Formula, Case, Method, Result
alpha-quartz SiO2, "H in an interstitial position adjacent to a Hf-for-Si substitution, charge -1, atom: Hf with 1 H at 1.90 Å and 4 O at 1.95 to 1.99 Å, part of the defect", r²SCAN, ground-state partial charge on hafnium from Bader analysis 2.52 e
m-HfO2, "vanadium-for-Hf substitution, q = +1", r²SCAN, 3-atom average of the Hf net atomic charge (Bader) at 3.5 Å from the defect center 2.65 e; QTAIM charge of a single Hf atom 3.6 Å away from the defect centre 2.65 e; QTAIM charge of a single O atom 3.7 Å away from the defect centre -1.29 e; QTAIM charge of a single Hf atom 3.8 Å away from the defect centre 2.65 e; QTAIM charge of a single Hf atom 3.9 Å away from the defect centre 2.66 e; QTAIM charge of a single O atom 4.3 Å away from the defect centre -1.35 e